Computed values

Crystal	Space group	Functional	Result
ZrIr₂Si₂	I4/mmm, No. 139	DFT (r2SCAN)	mean Bader charge (Zr) 1.76 e; mean Bader charge (Ir) -1.69 e; mean Bader charge (Si) 0.81 e
Zr2Co3Ni4	Fmmm	DFT (r2SCAN)	mean Bader charge (Zr) 1.62 e; mean Bader charge (Co) -0.34 e; mean Bader charge (Ni) -0.56 e
La₂Pd₂GeAs	P6̄m2, No. 187	DFT (r2SCAN)	mean Bader charge (La) 1.64 e; mean Bader charge (Pd) -0.79 e; mean Bader charge (Ge) -0.76 e; mean Bader charge (As) -0.96 e
Sc₂Ru₃Sn	P3̄m1, No. 164	DFT (r2SCAN)	mean Bader charge (Sc) 1.52 e; mean Bader charge (Ru) -1.11 e; mean Bader charge (Sn) 0.28 e
LaCdSbO	P4/nmm, No. 129	DFT (r2SCAN)	mean Bader charge (La) 2.01 e; mean Bader charge (Cd) 0.30 e; mean Bader charge (Sb) -0.94 e; mean Bader charge (O) -1.37 e
Y₁₂Si₅S₂₈	P1, No. 1	DFT (r2SCAN)	mean Bader charge (Y) 2.05 e; mean Bader charge (Si) 2.64 e; mean Bader charge (S) -1.35 e
Y₄As₃S	I4/mmm, No. 139	DFT (r2SCAN)	mean Bader charge (Y) 1.81 e; mean Bader charge (As) -1.90 e; mean Bader charge (S) -1.56 e
Mg₃In	I4/mmm, No. 139	DFT (r2SCAN)	mean Bader charge (Mg) 1.10 e; mean Bader charge (In) -3.30 e
CaYAg2	P4/mmm	DFT (r2SCAN)	mean Bader charge (Ca) 1.33 e; mean Bader charge (Y) 1.57 e; mean Bader charge (Ag) -1.45 e
ZrMnFe	Amm2, No. 38	DFT (r2SCAN)	mean Bader charge (Zr) 1.24 e; mean Bader charge (Mn) -0.51 e; mean Bader charge (Fe) -0.73 e
Ba₅Cr₅O₁₄	C2/m, No. 12	r²SCAN+U	mean Bader charge (Ba) 1.61 e; mean Bader charge (Cr) 1.91 e; mean Bader charge (O) -1.25 e
KScCl4	Pbcn	r²SCAN+rVV10	mean Bader charge (K) 0.88 e; mean Bader charge (Sc) 2.02 e; mean Bader charge (Cl) -0.72 e
SrAg₂NpBr₈	P1̄, No. 2	r²SCAN+U	mean Bader charge (Ag) 0.51 e; mean Bader charge (Sr) 1.61 e; mean Bader charge (Np) 2.17 e; mean Bader charge (Br) -0.60 e
KLi₂Cu₂As₂	R3̄m, No. 166	DFT (r2SCAN)	mean Bader charge (K) 0.77 e; mean Bader charge (Li) 0.86 e; mean Bader charge (Cu) -0.06 e; mean Bader charge (As) -1.19 e
Mn14FeGa	Cmmm	DFT (r2SCAN)	mean Bader charge (Mn) 0.07 e; mean Bader charge (Fe) -0.40 e; mean Bader charge (Ga) -0.52 e
K₃ReO₂(CN)₄	P1̄, No. 2	DFT (r2SCAN)	mean Bader charge (K) 0.89 e; mean Bader charge (Re) 2.28 e; mean Bader charge (C) 0.74 e; mean Bader charge (O) -1.00 e; mean Bader charge (N) -1.47 e